First-principles data

| Formula | Symmetry | Functional | Result |
|---|---|---|---|
| LaMg4Zn2 | Cmmm | DFT-r2SCAN | mean Bader basin volume (La) 26.2 Å³; mean Bader basin volume (Mg) 14.5 Å³; mean Bader basin volume (Zn) 37.5 Å³ |
| Hf2TiN2 (hafnium titanium nitride) | C2/m | DFT-r2SCAN | states at the Fermi level per eV per atom of its element (Hf 5d) 0.44; states at the Fermi level per eV per atom of its element (Ti 3d) 0.74; states at the Fermi level per eV per atom of its element (N 2p) 0.072 |
| CaLaCu2Ge4 (calcium lanthanum copper germanide) | Amm2 | DFT-r2SCAN | quadrupole coupling size (La) 26.5 MHz; highest NQR line (La) 5.52 MHz |
| Sc3Co2Si4 | C2/m | DFT-r2SCAN | energy of formation -0.76 eV/atom |
| AgBiSBr2 | Cmcm | r²SCAN+rVV10 | hole mass (along b) 0.58 m_e; hole mass (along c) 0.65 m_e; hole mass (along a) 2.6 m_e |
| Sb8Se3S9 | P-1 | r²SCAN+rVV10 | electrons per atom (filled shells, Sb 5s) 1.9; band centre from the valence band top (filled shells, Sb 5s) -8.15 eV; electrons per atom (filled shells, Sb 5p) 2.4; electrons per atom (filled shells, Se 4p) 4.4; band centre from the valence band top (filled shells, Se 4p) -2.44 eV; electrons per atom (filled shells, S 3p) 4.6 |
| CuZnPdF6 (copper zinc palladium fluoride) | P-31c | DFT-r2SCAN | hole mass (in the ab plane) 3.2 m_e; hole mass (along c) 2.6 m_e |
| Zn-Ga-Al compound ZnGa4Al4 | I4/mmm | DFT-r2SCAN | mean Bader charge (Zn) -0.11 e; mean Bader charge (Ga) -0.42 e; mean Bader charge (Al) 0.44 e |
| CuRuO4 (copper ruthenium oxide) | Pnc2 | r²SCAN+U | energy of formation -0.88 eV/atom |
| Ba-Rh-Ag compound Ba5Rh2Ag | I4/mcm | DFT-r2SCAN | energy of formation -0.22 eV/atom |
| ZnCr2Te4 | Fd-3m | r²SCAN+rVV10 | mean Bader basin volume (Zn) 17.2 Å³; mean Bader basin volume (Cr) 12.1 Å³; mean Bader basin volume (Te) 35.2 Å³ |
| CePd2As2 (cerium palladium arsenide) | I4/mmm | DFT-r2SCAN | mean Bader basin volume (Ce) 21.0 Å³; mean Bader basin volume (Pd) 18.1 Å³; mean Bader basin volume (As) 19.4 Å³ |
| Mg-Cu-Zn compound Mg2CuZn2 | Pmmn | DFT-r2SCAN | volume 16.1 Å³/atom |
| Pd-Pt-Zn compound Pd5PtZn4 | P4/mmm | DFT-r2SCAN | energy of formation -0.50 eV/atom |
| Mn-Ru-Pd-Ga compound MnRuPdGa | F-43m | DFT-r2SCAN | largest spin moment within a sphere 3.84 μB |
| U-Zr-Rh compound UZrRh6 | P4/mmm | DFT-r2SCAN | electrons per atom (filled shells, Rh 4d) 8.1; band centre from the Fermi level (filled shells, Rh 4d) -2.89 eV |